DFT results

formula; space group; case; functional; remark; result; experiment
orthorhombic Sc6Ru3Pd2; Immm, #71; -; PBEsol+DMFT; -; "largest lasting moment of a d shell in the paramagnet 0.057 μB; largest instantaneous moment of a d shell 1.412 μB; mass enhancement of the quasiparticles 1.027"; -
trigonal AlMoN2; P-3m1, #164; -; PET-OMat-S (machine-learned potential); -; volume 9.3 Å³ per atom; -
Sr2TaNbN2O4; P4cc; -; r²SCAN; -; energy relative to the I4 order -1.327 meV/atom; -
RhCo2Ru2Al5; P4/mmm; -; r²SCAN; -; "shear modulus (Hill average) 126.5 GPa; Young's modulus (Hill average) 315.6 GPa; elastic constant C11 352.4 GPa; elastic constant C12 135.5 GPa; elastic constant C13 133.7 GPa; elastic constant C33 366.4 GPa"; -
monoclinic Co3Pt3Cu; Cm, #8; -; GGA-PBEsol; -; "lattice constant a 8.680 Å; lattice constant b 2.662 Å; lattice constant c 7.770 Å; density 15.32 g/cm³; mean distance to the nearest neighbour 2.547 Å; β of the conventional cell 94.68 °"; -
monoclinic PtFe5; C2/m, #12; no spin; r²SCAN; -; "density of states within about 0.2 eV of the Fermi level 1.482 states/eV per atom; energy relative to the ferromagnetic start 964.1 meV per Fe atom"; -
orthorhombic NbGeO4; Cmmm, #65; -; r²SCAN; -; longest distance from Nb to its first shell of neighbours 2.056 Å; -
hexagonal Sc6RuSe2; P-62m, #189; -; MACE-MPA-0 (machine-learned potential); without LO-TO splitting; highest zone-center phonon 236 cm⁻¹; -
hexagonal tungsten ditelluride; P-6m2, #187; -1.5% biaxial strain in the (0001) plane; r²SCAN; -; electron effective mass 0.44 electron masses; -
V3Pt5; P4/mmm; -; r²SCAN; -; theoretical band gap 0.00 eV; -
tetragonal TaTi5Fe4Cu2; I4/mmm, #139; -; EAM (force field); -; bulk modulus 139 GPa; -
YNi4B; P6/mmm; +1% biaxial strain in the (0001) plane; r²SCAN; -; volume 12.3 Å³ per atom; -
tetragonal Ag5HCl4; I4/mmm, #139; -; GGA-PBEsol; -; bulk modulus 42 GPa; -
orthorhombic Ti2ZrTaW4Si4; Amm2, #38; -; PBEsol+DMFT; -; "largest lasting moment of a d shell in the paramagnet 0.155 μB; largest instantaneous moment of a d shell 1.629 μB; mass enhancement of the quasiparticles 1.053"; -
monoclinic YMn3Ga9; C2/m, #12; +3% uniaxial strain along [001]; r²SCAN; -; magnetic moment 0.68 μB per atom; -
monoclinic ordered KTa0.5Nb0.5O3; Cm, #8; -1% uniaxial strain along [001]; TASK; -; theoretical band gap 3.06 eV; unstrained KTa0.5Nb0.5O3 (alloy): band gap 3.6 eV